We ran r2SCAN on a (10-10)-oriented surface of LaRh3Si2 (P6/mmm) (top layer Si, then 2 Rh and, on the other side, top layer LaRh, then Si) and found that its γ_avg is 1.98 J/m^2 and its average tensile surface stress (τ_11 + τ_22)/2 is 1.7 N/m.
We ran r2SCAN on a (101)-oriented surface of NdCoSi3 (I4mm) (top layer a half layer of Nd, then Si) and found that its γ_avg is 1.46 J/m^2 and its average tensile surface stress (τ_11 + τ_22)/2 is 2.0 N/m.
When a (001)-oriented surface of TiP2 (Pnma) (top layer a half layer of P, then P and, on the other side, top layer a half layer of P, then P and Ti) is calculated with r2SCAN, the γ_avg is 1.30 J/m^2 and the average tensile surface stress (τ_11 + τ_22)/2 is 2.7 N/m.
We ran r2SCAN on a (0001)-oriented surface of Sc4Zn2InGa (R-3m) (top layer a half layer of Zn, then Sc) and found that its γ_avg is 1.45 J/m^2 and its average tensile surface stress (τ_11 + τ_22)/2 is 1.1 N/m.
We ran r2SCAN on a (11-1)-oriented surface of La2CuSbS6 (P2_1/c) (top layer S, then Cu2Sb2 and, on the other side, top layer 3 S, then La) and found that its γ_avg is 0.46 J/m^2 and its average tensile surface stress (τ_11 + τ_22)/2 is 0.9 N/m.
We ran r2SCAN on the (0001) surface of TaNbC (P3m1) (ending in Nb over C and, on the other side, ending in Ta over C) and found that its γ_avg is 2.88 J/m^2 and its average tensile surface stress (τ_11 + τ_22)/2 is 2.5 N/m.
We ran r2SCAN on a (110)-oriented surface of eta-Ti3NiAl2N (top layer a half layer of Al, then 2 Ti and, on the other side, top layer a half layer of Al, then Ti2NiAl2N) and found that its γ_avg is 2.47 J/m^2 and its average tensile surface stress (τ_11 + τ_22)/2 is 1.8 N/m.
We ran r2SCAN on a (10-11)-oriented surface of Ta4AlC3 (P6_3/mmc) (top layer TaAl, then C and, on the other side, top layer Ta, then TaC) and found that its γ_avg is 3.11 J/m^2 and its average tensile surface stress (τ_11 + τ_22)/2 is 1.8 N/m.
When a (110)-oriented surface of ordered GaSb0.75As0.25 (P-43m) (top layer Ga2Sb2, then Ga2SbAs and, on the other side, top layer Ga2SbAs, then Ga2Sb2) is calculated with r2SCAN+rVV10, the γ_avg is 0.69 J/m^2 and the average tensile surface stress (τ_11 + τ_22)/2 is 0.5 N/m.
We ran r2SCAN on a (101)-oriented surface of TbCr4Al8 (I4/mmm) (top layer TbCr2Al2, then Al and, on the other side, top layer Al, then Al and Cr2Al2) and found that its γ_avg is 1.64 J/m^2 and its average tensile surface stress (τ_11 + τ_22)/2 is 0.3 N/m.
We ran r2SCAN on a (310)-oriented surface of Mg2NiIr5B2 (P4/mbm) (top layer Ni2Ir2B2, then Mg and, on the other side, top layer Mg, then Mg and B) and found that its γ_avg is 2.35 J/m^2 and its average tensile surface stress (τ_11 + τ_22)/2 is 1.7 N/m.
We ran r2SCAN on a (110)-oriented surface of tau-Nb2Co21B6 (top layer Co, then 4 Co and, on the other side, top layer Nb2Co7B2, then Co) and found that its γ_avg is 2.85 J/m^2 and its average tensile surface stress (τ_11 + τ_22)/2 is 2.2 N/m.